hexagonal gallium nitride, complex of a substitutional Cd impurity at the Ga site and a Be interstitial, charge +1, atom: Be with 3 N at 1.60 to 1.67 Å and 5 Ga at 2.22 to 2.55 Å, part of the defect
functional: r2SCAN ΔSCF
remark: such values missed their lab check, which had only other elements; functionals differ on Be's initial-state shifts
Be 1s BE shift due to initial-state effects, relative to the Be-on-Ga defect at q = -1: 1.95 eV
final-state contribution to the Be 1s core-level shift relative to Be on the Ga site in charge state -1: 0.01 eV

wurtzite beryllium oxide (space group P6₃mc), complex of a substitutional F impurity at the O site and a Be monovacancy, charge -1, atom: Be with 3 O at 1.60 to 1.63 Å and 1 F at 1.68 Å, 1.7 Å from the defect
functional: r2SCAN ΔSCF
remark: such values missed their lab check, which had only other elements; functionals differ on Be's initial-state shifts
initial-state contribution to the Be 1s core-level shift relative to the perfect crystal: 0.11 eV
ΔEB(Be 1s) due to final-state effects (vs. the pristine host): 0.16 eV

zinc-blende indium phosphide (space group F4̄3m), complex of a substitutional Be impurity at the In site and a substitutional Si impurity at the In site, charge 0, atom: Be with 4 P at 2.22 to 2.37 Å, part of the defect
functional: r2SCAN ΔSCF
remark: such values missed their lab check, which had only other elements; one k-point can split like atoms by about 0.3 eV; functionals differ on Be's initial-state shifts
Be 1s BE shift due to initial-state effects, relative to the Be-on-In defect at q = -1: 0.39 eV
final-state contribution to the Be 1s core-level shift relative to Be on the In site in charge state -1: 0.03 eV